{"compound": "Y_Zr–V_O complex at the 180° (010) domain wall in orthorhombic Pca2_1 ZrO2", "system": "Pbca-like wall with tetragonal mode reversed and polar layers in registry, q = +1, defect pair at (0, 0, 0) and (-0.25, -0.25, -0.25) in the nonpolar parent cell, 3-fold coordinated O site, one pair per 54 Å² of wall, wall motion with O passing through the cation plane", "method": "r2SCAN on r2SCAN+rVV10 geometries", "remark": "not checked against measurements; a lower path may be missing; a well on the path isn't counted; uncorrected for its images' field, which can attract the wall", "Ea for domain-wall motion past the defect (overall, easy direction) [eV]": 0.808, "overall energy barrier for the domain wall to pass the defect, harder direction [eV]": 1.465}
{"compound": "V_O at the 180° (010) domain wall in orthorhombic Pca2_1 Hf0.5Zr0.5O2", "system": "tetragonal mode preserved across the wall, polar layers in registry, layered cation order along c, q = +2, defect at (0.25, 0.75, 0.25) in the nonpolar parent cell, 3-fold coordinated O site, one defect per 53 Å² of wall, wall motion with O remaining in its cation tetrahedron", "method": "r2SCAN+rVV10", "remark": "not checked against measurements; the wall slides freely from some places; uncorrected for its images' field, which can attract the wall", "Ea for domain-wall motion past the defect (overall, easy direction) [eV]": 0.725, "overall energy barrier for the domain wall to pass the defect, harder direction [eV]": 0.734}
{"compound": "Al_Hf–V_O complex at the 180° (010) domain wall in orthorhombic Pca2_1 Hf0.5Zr0.5O2", "system": "tetragonal displacement pattern kept, polar layers unshifted, cations ordered on alternate (001) planes, +1 charge state, defect at (x, y, z) = (0, 0, 0) and (-0.25, -0.25, -0.25) of the nonpolar parent cell, 3-fold O site, areal defect density 1/(53 Å²) on the wall, which moves with no O leaving its cation tetrahedron", "method": "r2SCAN+rVV10", "remark": "not checked against measurements; the defect partly reverses its neighbours; the wall slides freely from some places; only estimated from the clean wall's barrier; uncorrected for its images' field, which can attract the wall", "Ea for domain-wall motion past the defect (overall, easy direction) [eV]": 1.066, "overall energy barrier for the domain wall to pass the defect, harder direction [eV]": 1.714}
{"compound": "Al in place of Hf paired with a vacancy of O at the 180° domain wall on (010) in polar orthorhombic (Pca21) HfO2", "system": "with the tetragonal pattern kept and the polar layers in register, charge +1, defect at (0, 0, 0) and (0.25, -0.25, 0.25) of the non-polar parent's cell, 3-fold O site, one defect per 53 Å² of wall, wall moving with oxygen staying in its cation tetrahedron", "method": "LDA on r2SCAN+rVV10 geometries", "remark": "not checked against measurements; the defect partly reverses its neighbours; the wall slides freely from some places; only estimated from the clean wall's barrier; uncorrected for its images' field, which can attract the wall", "Ea for domain-wall motion past the defect (overall, easy direction) [eV]": 0.568, "overall energy barrier for the domain wall to pass the defect, harder direction [eV]": 1.308}
{"compound": "V_O at the 180° (100) domain wall in orthorhombic Pca2_1 ZrO2", "system": "with the tetragonal pattern reversed and the polar layers in register, charge 0, defect at (0.25, 0.75, 0.25) of the non-polar parent's cell, 3-fold O site, one defect per 51 Å² of wall, wall moving with oxygen crossing the cation plane", "method": "r2SCAN+rVV10", "remark": "not checked against measurements; the wall slides freely from some places", "Ea for domain-wall motion past the defect (overall, easy direction) [eV]": 0.405, "overall energy barrier for the domain wall to pass the defect, harder direction [eV]": 0.439}
{"compound": "Sc in place of Al paired with Sc in place of Al at the 180° domain wall on (21-30) in wurtzite AlN", "system": "an IDB* with a kink every 2½ cells, whose step moves those kinks, charge 0, defect at (0.333, 0.667, 0) and (-0.667, -0.333, 0) of the non-polar parent's cell, one defect per 82 Å² of wall", "method": "r2SCAN+rVV10", "remark": "not checked against measurements", "Ea for domain-wall motion past the defect (overall, easy direction) [eV]": 1.128, "overall energy barrier for the domain wall to pass the defect, harder direction [eV]": 1.143, "energy barrier for moving the defect-free domain wall over the same wall area [eV]": 1.025}
{"compound": "180° domain wall on (100) in ferroelectric orthorhombic Pca2_1 HfO2 with Si substituted for Hf at the wall", "system": "same tetragonal distortion in both domains, no polar-layer offset, q = 0, defect at nonpolar parent coordinates (0, 0, 0), 51 Å² of DW per defect, DW motion without O leaving its cation tetrahedron", "method": "PBEsol on r2SCAN+rVV10 geometries", "remark": "not checked against measurements; the fixed cell favours places midway through a step; depends on the cell's width", "Ea for domain-wall motion past the defect (overall, easy direction) [eV]": 0.880, "overall energy barrier for the domain wall to pass the defect, harder direction [eV]": 0.887}
{"compound": "Pb-site Sr dopant at a head-to-tail 90° domain wall on the (101) plane of tetragonal PbTiO3", "system": "charge: 0, defect position (nonpolar parent cell): (0, 0, 0), domain-wall area per defect: 89 Å²", "method": "r2SCAN+rVV10", "remark": "not checked against measurements; a lower bound", "Ea for domain-wall motion past the defect (overall, easy direction) [eV]": 0.087, "overall energy barrier for the domain wall to pass the defect, harder direction [eV]": 0.087, "energy barrier for moving the defect-free domain wall over the same wall area [eV]": 0.043}
{"compound": "180° domain wall on (010) in ferroelectric orthorhombic Pca2_1 Hf0.5Zr0.5O2 with Si substituted for Hf at the wall", "system": "with the tetragonal pattern kept and the polar layers in register, cations ordered in planes that alternate along c, at +1% biaxial strain across the polar axis, charge 0, defect at (0, 0, 0) of the non-polar parent's cell, one defect per 53 Å² of wall, wall moving with oxygen staying in its cation tetrahedron", "method": "r2SCAN+rVV10", "remark": "not checked against measurements; the defect partly reverses its neighbours; the wall slides freely from some places", "Ea for domain-wall motion past the defect (overall, easy direction) [eV]": 1.026, "overall energy barrier for the domain wall to pass the defect, harder direction [eV]": 1.027}
{"compound": "Y_Hf–V_O complex at the 180° (110) domain wall in orthorhombic Pca2_1 Hf0.5Zr0.5O2", "system": "with the tetragonal pattern reversed and the polar layers in register, cations ordered in planes that alternate along c, charge +1, defect at (0, 0, 0) and (0.25, -0.25, -0.25) of the non-polar parent's cell, 3-fold O site, one defect per 74 Å² of wall, wall moving with oxygen crossing the cation plane", "method": "HSE06 on r2SCAN+rVV10 geometries", "remark": "not checked against measurements; the defect changes its form as the wall passes; a layer can be half reversed, so the wall's places are only nominal; the wall slides freely from some places; depends on the cell's width; uncorrected for its images' field, which can attract the wall", "Ea for domain-wall motion past the defect (overall, easy direction) [eV]": 1.154, "overall energy barrier for the domain wall to pass the defect, harder direction [eV]": 1.420}
{"compound": "180° domain wall on (010) in ferroelectric orthorhombic Pca2_1 HfO2 with N substituted for O at the wall", "system": "with the tetragonal pattern kept and the polar layers in register, at -1% biaxial strain across the polar axis, charge -1, defect at (0.25, 0.75, 0.25) of the non-polar parent's cell, 3-fold O site, one defect per 53 Å² of wall, wall moving with oxygen staying in its cation tetrahedron", "method": "LDA on r2SCAN+rVV10 geometries", "remark": "not checked against measurements; the wall slides freely from some places; uncorrected for its images' field, which can attract the wall", "Ea for domain-wall motion past the defect (overall, easy direction) [eV]": 0.527, "overall energy barrier for the domain wall to pass the defect, harder direction [eV]": 0.528}
{"compound": "Al in place of Ti at the head-to-tail 90° domain wall on (101) in tetragonal PbTiO3", "system": "charge -1, defect at (0.5, 0.5, 0.5) of the non-polar parent's cell, one defect per 89 Å² of wall", "method": "r2SCAN on r2SCAN+rVV10 geometries", "remark": "not checked against measurements; the periodic cell distorts the wall's potential step; uncorrected for its images' field, which can attract the wall; a lower bound", "Ea for domain-wall motion past the defect (overall, easy direction) [eV]": 0.153, "overall energy barrier for the domain wall to pass the defect, harder direction [eV]": 0.154}
{"compound": "V_O at the 180° (100) domain wall in orthorhombic Pca2_1 HfO2", "system": "3-coordinate O site, defect at (0.25, 0.75, 0.25) of the nonpolar prototype cell, charge state +2, one per 51 Å² of a wall that preserves the tetragonal pattern and polar-layer registry and moves with each O staying in its cation tetrahedron", "method": "r2SCAN+rVV10", "remark": "not checked against measurements; the defect changes its form as the wall passes; a layer can be half reversed, so the wall's places are only nominal; the wall slides freely from some places; the fixed cell favours places midway through a step; depends on the cell's width; a well on the path isn't counted; uncorrected for its images' field, which can attract the wall", "Ea for domain-wall motion past the defect (overall, easy direction) [eV]": 1.000, "overall energy barrier for the domain wall to pass the defect, harder direction [eV]": 1.007}
{"compound": "(B_Al + Sc_Al) pair at the 180° (10-10) DW in wz-AlN", "system": "zigzag-type IDB*, q = 0, defect coordinates (0.333, 0.667, 0) and (-0.667, -0.333, 0) referred to the non-polar parent structure, defect coverage of one per 93 Å² of wall, planar wall displacement", "method": "PBEsol on r2SCAN+rVV10 geometries", "remark": "not checked against measurements", "Ea for domain-wall motion past the defect (overall, easy direction) [eV]": 3.053, "overall energy barrier for the domain wall to pass the defect, harder direction [eV]": 3.053, "energy barrier for moving the defect-free domain wall over the same wall area [eV]": 2.868}
{"compound": "paired Mg_Al and O_N substituents at the 180° DW on (21-30) in wz-AlN", "system": "IDB* inversion domain boundary, kinks every 2½ unit cells, wall step by motion of these kinks, defect charge 0, positions (0.333, 0.667, 0) and (-0.333, 0.333, 0) in units of the nonpolar parent's lattice vectors, 1 defect per 82 Å² of wall", "method": "LDA on r2SCAN+rVV10 geometries", "remark": "not checked against measurements", "Ea for domain-wall motion past the defect (overall, easy direction) [eV]": 1.192, "overall energy barrier for the domain wall to pass the defect, harder direction [eV]": 1.222, "energy barrier for moving the defect-free domain wall over the same wall area [eV]": 0.976}
{"compound": "Pb-site K dopant at a head-to-tail 90° domain wall on the (101) plane of tetragonal PbTiO3", "system": "charge: -1, defect position (nonpolar parent cell): (0, 0, 0), domain-wall area per defect: 89 Å²", "method": "PBEsol on r2SCAN+rVV10 geometries", "remark": "not checked against measurements; the periodic cell distorts the wall's potential step; uncorrected for its images' field, which can attract the wall; a lower bound", "Ea for domain-wall motion past the defect (overall, easy direction) [eV]": 0.115, "overall energy barrier for the domain wall to pass the defect, harder direction [eV]": 0.169}
{"compound": "180° domain wall on (010) in ferroelectric orthorhombic Pca2_1 HfO2 with Y substituted for Hf at the wall", "system": "same tetragonal distortion in both domains, no polar-layer offset, q = -1, defect at nonpolar parent coordinates (0, 0, 0), 53 Å² of DW per defect, DW motion without O leaving its cation tetrahedron", "method": "HSE06 on r2SCAN+rVV10 geometries", "remark": "not checked against measurements; a well on the path isn't counted; uncorrected for its images' field, which can attract the wall", "Ea for domain-wall motion past the defect (overall, easy direction) [eV]": 0.387, "overall energy barrier for the domain wall to pass the defect, harder direction [eV]": 0.409}
{"compound": "wurtzite GaN with a pair of Sc atoms on Ga sites at the 180° domain wall on (21-30)", "system": "IDB* inversion domain boundary, kinks every 2½ unit cells, wall step by motion of these kinks, defect charge 0, positions (0.333, 0.667, 0) and (-0.667, -0.333, 0) in units of the nonpolar parent's lattice vectors, 1 defect per 87 Å² of wall", "method": "r2SCAN on r2SCAN+rVV10 geometries", "remark": "not checked against measurements", "Ea for domain-wall motion past the defect (overall, easy direction) [eV]": 1.243, "overall energy barrier for the domain wall to pass the defect, harder direction [eV]": 1.243, "energy barrier for moving the defect-free domain wall over the same wall area [eV]": 1.135}
{"compound": "a proton bound to O at the head-to-tail 90° domain wall on (011) in polar orthorhombic (Pca21) HfO2", "system": "a twin that exchanges b and c, by the operation (a,c,b), charge +1, defect at (0.25, 0.75, 0.75) of the non-polar parent's cell, 3-fold O site, one defect per 74 Å² of wall, wall moving with oxygen staying in its cation tetrahedron", "method": "PBEsol on r2SCAN+rVV10 geometries", "remark": "not checked against measurements; the periodic cell distorts the wall's potential step; the wall slides freely from some places; uncorrected for its images' field, which can attract the wall", "Ea for domain-wall motion past the defect (overall, easy direction) [eV]": 0.379, "overall energy barrier for the domain wall to pass the defect, harder direction [eV]": 0.613}
{"compound": "paired Sc_Al and O_N substituents at the 180° DW on (10-10) in wz-AlN", "system": "zigzag-type IDB*, q = +1, defect coordinates (0.333, 0.667, 0) and (-0.333, 0.333, 0) referred to the non-polar parent structure, defect coverage of one per 185 Å² of wall, planar wall displacement", "method": "PBEsol on r2SCAN+rVV10 geometries", "remark": "not checked against measurements; the path didn't fully converge; uncorrected for its images' field, which can attract the wall", "Ea for domain-wall motion past the defect (overall, easy direction) [eV]": 5.820, "overall energy barrier for the domain wall to pass the defect, harder direction [eV]": 5.828}
{"compound": "N in place of O at the head-to-tail 90° domain wall on (011) in polar orthorhombic (Pca21) Hf0.5Zr0.5O2", "system": "a twin that exchanges b and c, by the operation (a,c,b), cations ordered in planes that alternate along a, charge -1, defect at (0.25, 0.75, 0.75) of the non-polar parent's cell, 3-fold O site, one defect per 75 Å² of wall, wall moving with oxygen staying in its cation tetrahedron", "method": "LDA on r2SCAN+rVV10 geometries", "remark": "not checked against measurements; the periodic cell distorts the wall's potential step; the wall slides freely from some places; uncorrected for its images' field, which can attract the wall", "Ea for domain-wall motion past the defect (overall, easy direction) [eV]": 0.218, "overall energy barrier for the domain wall to pass the defect, harder direction [eV]": 0.242}
{"compound": "Ce in place of Hf at the 180° domain wall on (100) in polar orthorhombic (Pca21) Hf0.5Zr0.5O2", "system": "with the tetragonal pattern reversed and the polar layers in register, cations ordered in planes that alternate along c, charge 0, defect at (0, 0, 0) of the non-polar parent's cell, one defect per 51 Å² of wall, wall moving with oxygen crossing the cation plane", "method": "HSE06 on r2SCAN+rVV10 geometries", "remark": "not checked against measurements; the wall slides freely from some places", "Ea for domain-wall motion past the defect (overall, easy direction) [eV]": 0.352, "overall energy barrier for the domain wall to pass the defect, harder direction [eV]": 0.399}
{"compound": "180° domain wall on (100) in ferroelectric orthorhombic Pca2_1 ZrO2 with La substituted for Zr at the wall", "system": "same tetragonal distortion in both domains, no polar-layer offset, q = -1, defect at nonpolar parent coordinates (0, 0, 0), 51 Å² of DW per defect, DW motion without O leaving its cation tetrahedron", "method": "r2SCAN+rVV10", "remark": "not checked against measurements; the wall slides freely from some places; the fixed cell favours places midway through a step; depends on the cell's width; uncorrected for its images' field, which can attract the wall", "Ea for domain-wall motion past the defect (overall, easy direction) [eV]": 0.325, "overall energy barrier for the domain wall to pass the defect, harder direction [eV]": 0.333}
{"compound": "dopant–vacancy pair (La on the Hf site, O vacancy) at the head-to-tail 90° (011) domain wall in the Pca21 phase of HfO2", "system": "a twin that exchanges b and c, by the operation (a,c,b), charge +1, defect at (0, 0, 0) and (0.25, -0.25, -0.25) of the non-polar parent's cell, 3-fold O site, one defect per 74 Å² of wall, wall moving with oxygen staying in its cation tetrahedron", "method": "r2SCAN on r2SCAN+rVV10 geometries", "remark": "not checked against measurements; the periodic cell distorts the wall's potential step; the wall slides freely from some places; only estimated from the clean wall's barrier; uncorrected for its images' field, which can attract the wall", "Ea for domain-wall motion past the defect (overall, easy direction) [eV]": 0.702, "overall energy barrier for the domain wall to pass the defect, harder direction [eV]": 0.704}